formula	symmetry	system	functional	remark	result
cubic yttrium(III) oxide	Ia-3	substitutional N impurity at the O site, lowest-energy configuration for each charge state	DFT-r2SCAN	not checked against measurements	relaxation volume (charge 0) 2.8 Å³
monoclinic zirconium oxide	-	substitutional Sb impurity at the Zr site, lowest-energy configuration for each charge state	DFT-r2SCAN	not checked against measurements	relaxation volume (charge -1, Fermi level at the valence band top) 11.0 Å³; relaxation volume (charge -1, Fermi level at the conduction band bottom) 10.9 Å³; slope of the formation energy with tensile biaxial strain in the (001) plane (charge -1, Fermi level at the valence band top) -152 meV/%; slope of the formation energy with tensile strain under uniaxial stress along [100] (charge -1, Fermi level at the valence band top) -94 meV/%
low quartz (silicon dioxide)	-	substitutional Ag impurity at the Si site, lowest-energy configuration for each charge state	DFT-HSE06	depends on the cell's size; not checked against measurements	relaxation volume (charge -1, Fermi level at the valence band top) 28.8 Å³; relaxation volume (charge -1, Fermi level at the conduction band bottom) 12.0 Å³; slope of the formation energy with tensile biaxial strain in the (001) plane (charge -1, Fermi level at the valence band top) -71 meV/%; slope of the formation energy with tensile strain under uniaxial stress along [100] (charge -1, Fermi level at the valence band top, minimum over orientations) -45 meV/%; slope of the formation energy with tensile strain under uniaxial stress along [100] (charge -1, Fermi level at the valence band top, maximum over orientations) -12 meV/%
anatase TiO2	I41/amd	Si on Ti's site next to a vacancy of Ti, in the lowest form on its migration path	DFT-PBEsol	a rival form or path lies close; not checked against measurements	relaxation volume (charge -4, Fermi level at the valence band top) -5.3 Å³; relaxation volume (charge -4, Fermi level at the conduction band bottom) -0.5 Å³
diamond cubic silicon	-	Ga at an interstitial site, in the most stable geometry along its diffusion pathway	DFT-PBEsol	the same calculation in r2SCAN missed its lab check	relaxation volume (charge +1, Fermi level at the valence band top) 13.9 Å³; relaxation volume (charge +1, Fermi level at the conduction band bottom) 10.9 Å³
Al1 C1 Ta2	P63/mmc	H at an interstitial site, another low-lying interstitial site, H adjacent to 3 Ta, 3 Al and 1 C, closest Ta site of the pristine host 2.09 Å away	DFT-r2SCAN	rough, from a coarse k-mesh	relaxation volume -0.2 Å³
Ag	Fm-3m	interstitial H, most stable site, H next to 6 Ag	DFT-r2SCAN	rough, from a coarse k-mesh	relaxation volume 0.6 Å³
β-Ga2O3	C2/m	N on O's site next to a vacancy of O, in the lowest form on its migration path	DFT-HSE06	a rival form or path lies close; not checked against measurements	relaxation volume (charge +1, Fermi level at the valence band top) 4.2 Å³; relaxation volume (charge +1, Fermi level at the conduction band bottom) 11.6 Å³
diamond-cubic Ge	Fd-3m	Al on Ge's site, in its lowest form at each charge	DD-r²SCAN	-	relaxation volume (charge -1, Fermi level at the valence band top) 2.5 Å³; relaxation volume (charge -1, Fermi level at the conduction band bottom) -5.2 Å³; slope of the formation energy with tensile biaxial strain in the (001) plane (charge -1, Fermi level at the valence band top) -15 meV/%; slope of the formation energy with tensile strain under uniaxial stress along [110] (charge -1, Fermi level at the valence band top) -7 meV/%
wurtzite aluminum nitride	P63mc	Co at an interstitial site, in the most stable geometry along its diffusion pathway	DFT-HSE06	not checked against measurements	relaxation volume (charge +1, Fermi level at the valence band top) 8.2 Å³; relaxation volume (charge +1, Fermi level at the conduction band bottom) 15.2 Å³
rock-salt TiN	Fm-3m	interstitial H, in the lowest form on its migration path	DFT-PBEsol	a rival form or path lies close; not checked against measurements	relaxation volume 2.6 Å³
diamond (carbon)	-	vacancy–H defect pair (V(C)–H(i)), lowest-energy configuration for each charge state	DD-r²SCAN	-	relaxation volume (charge 0) 2.5 Å³; slope of the formation energy with tensile biaxial strain in the (001) plane (charge 0, minimum over orientations) -171 meV/%; slope of the formation energy with tensile biaxial strain in the (001) plane (charge 0, maximum over orientations) -114 meV/%; slope of the formation energy with tensile strain under uniaxial stress along [110] (charge 0, minimum over orientations) -94 meV/%; slope of the formation energy with tensile strain under uniaxial stress along [110] (charge 0, maximum over orientations) -32 meV/%